According to transition-state theory on HSE06-D3(BJ)//r2SCAN+rVV10, the reaction O-H* + Ru(EtCp)2 → O-Ru(EtCp)* + EtCpH (Ru(EtCp)2 = bis(ethylcyclopentadienyl)ruthenium) at a full inhibitor layer of (tert-butyl)(dimethylamino)dimethylsilane (bound by SiMe2(tBu)(NMe2) + H* → SiC6H15* + C2H7N; 2.1 per nm²) on amorphous SiO2 with 4.1×10¹⁴ OH/cm² (supercell area 1.45 nm², p_gas = 10 Pa) (remark: not checked against measurements; an unconfirmed saddle; one patch of a glass that a learned potential made; the slab has a lower form; with estimated vibrations) has a Arrhenius activation energy of the reaction from the adsorbed state (250 °C) of 2.73 eV, a log10 of the rate constant of the reaction from the adsorbed state in s⁻¹ (250 °C) of -15.2, a log10 of the reverse rate constant in s⁻¹ (250 °C) of 13.0 and a log10 of the reaction probability per collision (250 °C) of -26.0.

At the transition-state theory on optB88-vdW//r2SCAN+rVV10 level, the reaction Ru(tmm)(CO)3 → C7H5O3Ru* + H* (by C-H scission, on the surface's metal atoms; Ru(tmm)(CO)3 = tricarbonyl(trimethylenemethane)ruthenium) at a full inhibitor layer of (dimethylamino)trimethylsilane (bound by SiMe3(NMe2) → SiC3H9* + C2H6N*; 1.1 per nm²) on ruthenium (0001) surface with an ordered (2×2) oxygen adlayer in hcp hollows at 1/4 monolayer coverage (supercell area 1.76 nm², p_gas = 10 Pa) (remark: not checked against measurements; the inhibitors move aside, over an unknown barrier; with estimated vibrations) shows a Arrhenius activation energy of the reaction from the adsorbed state (250 °C) of 0.62 eV, a log10 of the rate constant of the reaction from the adsorbed state in s⁻¹ (250 °C) of 8.1 and a log10 of the reaction probability per collision (250 °C) of -0.1.

According to transition-state theory on rev-vdW-DF2//r2SCAN+rVV10, the reaction [C4H9S]* + GaCl3 → Cl* + [C4H9S]GaCl2 at a full inhibitor layer of butanethiol (bound by BuSH → C4H9S* + ½ H2; 5.6 per nm²), less one molecule per cell, on TiN(100) (clean surface) (supercell area 1.78 nm², p_gas = 10 Pa) (remark: not checked against measurements; from a constrained structure, not a true saddle; the reference layer relaxed to a lower form; the top may be a constrained point on the way into the layer; with estimated vibrations) has a Arrhenius activation energy of the reaction from the adsorbed state (250 °C) of 0.62 eV, a log10 of the rate constant of the reaction from the adsorbed state in s⁻¹ (250 °C) of 6.1 and a log10 of the reaction probability per collision (250 °C) of -7.2.

At the transition-state theory on r2SCAN+rVV10 level, the reaction C5H7O2* + H2O → Hacac + OH* at a full inhibitor layer of acetylacetone (enol) (bound by Hacac + OH* → C5H7O2* + H2O; 3.6 per nm²) on amorphous Al2O3 with 7.2×10¹⁴ OH/cm² (supercell area 1.11 nm², p_gas = 10 Pa) (remark: this method missed its lab check on layers' densities and losses; one patch of a glass that a learned potential made; the slab has a lower form; the top comes before the co-reactant splits) shows a Arrhenius activation energy of the reaction from the adsorbed state (250 °C) of 1.35 eV, a log10 of the prefactor of the reaction from the adsorbed state in s⁻¹ (250 °C) of 13.4, a log10 of the rate constant of the reaction from the adsorbed state in s⁻¹ (250 °C) of 0.4, a log10 of the reverse rate constant in s⁻¹ (250 °C) of 11.9 and a log10 of the reaction probability per collision (250 °C) of -8.2.

At the transition-state theory on r2SCAN+rVV10 level, the reaction Mo(PhEt)2 → MoC8H10* + C8H10* (Mo(PhEt)2 = bis(ethylbenzene)molybdenum) on clean copper (111) surface (supercell area 1.48 nm², p_gas = 10 Pa) (remark: this method missed its lab check on sticking probabilities; crowded by its periodic images; the adsorbed molecule is an ion; the path was followed in a higher electronic state; the saddle may be that of another motion; with estimated vibrations) shows a Arrhenius activation energy of the reaction from the adsorbed state (250 °C) of 1.39 eV, a log10 of the prefactor of the reaction from the adsorbed state in s⁻¹ (250 °C) of 12.8 and a log10 of the rate constant of the reaction from the adsorbed state in s⁻¹ (250 °C) of -0.6.

According to transition-state theory on r2SCAN+rVV10, the reaction C8H17S* + H2O → OctSH + OH* at a full inhibitor layer of 1-octanethiol (bound by OctSH + OH* → C8H17S* + H2O; 4.2 per nm²) on amorphous HfO2 with 6.7×10¹⁴ OH/cm² (supercell area 1.19 nm², p_gas = 10 Pa) (remark: this method missed its lab check on layers' densities and losses; one patch of a glass that a learned potential made) has a Arrhenius activation energy of the reaction from the adsorbed state (250 °C) of 0.73 eV, a log10 of the prefactor of the reaction from the adsorbed state in s⁻¹ (250 °C) of 12.6, a log10 of the rate constant of the reaction from the adsorbed state in s⁻¹ (250 °C) of 5.6, a log10 of the reverse rate constant in s⁻¹ (250 °C) of 2.1, a Arrhenius activation energy of desorption of the gaseous product (250 °C) of 1.60 eV and a log10 of the prefactor of desorption of the gaseous product in s⁻¹ (250 °C) of 20.4.

According to transition-state theory on HSE06-D3(BJ)//r2SCAN+rVV10, the reaction Ru(chd)(CO)2* + H2 → Ru(chd)(CO)2(H2) (which leaves the surface) on hydroxylated monoclinic ZrO2(-111), with 4.5 bridging OH per nm², carrying the product of Ru(chd)(CO)3 → Ru(chd)(CO)2* + CO (supercell area 1.33 nm², p_gas = 10 Pa) (remark: not checked against measurements) has a Arrhenius activation energy of the reaction from the adsorbed state (250 °C) of 0.81 eV, a log10 of the rate constant of the reaction from the adsorbed state in s⁻¹ (250 °C) of 4.6, a log10 of the reverse rate constant in s⁻¹ (250 °C) of 9.0, a Arrhenius activation energy of desorption of the gaseous product (250 °C) of 0.69 eV, a log10 of the rate constant of desorption of the gaseous product in s⁻¹ (250 °C) of 11.0 and a log10 of the reaction probability per collision (250 °C) of -8.1.

At the transition-state theory on optB88-vdW//r2SCAN+rVV10 level, the reaction RuO4 → RuO3* + O* on W(110) with a (2×1) overlayer of 0.5 ML O in threefold hollow sites (supercell area 1.13 nm², p_gas = 10 Pa) (remark: r2SCAN+rVV10 missed its lab check on sticking probabilities; a bond of the adsorbed molecule is much longer than in the gas; a higher saddle may lie on the way; a lower path may exist; includes a rearrangement of the surface; other bonds change too) shows a Arrhenius activation energy of the reaction from the adsorbed state (250 °C) of 0.26 eV, a log10 of the rate constant of the reaction from the adsorbed state in s⁻¹ (250 °C) of 10.6 and a log10 of the forward rate per site in s⁻¹, ignoring the reverse reaction (250 °C) of 4.3.

According to transition-state theory on optB88-vdW//r2SCAN+rVV10, the reaction N-H* + SiMe3(NMe2) → N-SiMe3* + HNMe2 (SiMe3(NMe2) = (dimethylamino)trimethylsilane) on θ-TaN(0001), with a full layer of NH in the places of the next N (0.89 nm² cell, gas at 10 Pa) (remark: r2SCAN+rVV10 missed its lab check on sticking probabilities; a structure isn't fully relaxed; its electronic state is in doubt) has a Arrhenius activation energy of the reaction from the adsorbed state (250 °C) of 2.96 eV, a log10 of the rate constant of the reaction from the adsorbed state in s⁻¹ (250 °C) of -18.9, a log10 of the reverse rate constant in s⁻¹ (250 °C) of -17.9 and a log10 of the reaction probability per collision (250 °C) of -29.9.

According to transition-state theory on HSE06-D3(BJ)//r2SCAN+rVV10, the reaction Ge-H* + Si3H8 → Ge-SiH(SiH3)2* + H2 on Si0.5Ge0.5(100)-(2×1), with one H on each dimer atom (1.22 nm² cell, gas at 10 Pa) (remark: r2SCAN+rVV10 missed its lab check on sticking probabilities; one random arrangement of the alloy) has a Arrhenius activation energy of the reaction from the adsorbed state (250 °C) of 1.85 eV, a log10 of the rate constant of the reaction from the adsorbed state in s⁻¹ (250 °C) of -5.2, a log10 of the reverse rate constant in s⁻¹ (250 °C) of -10.2 and a log10 of the reaction probability per collision (250 °C) of -16.5.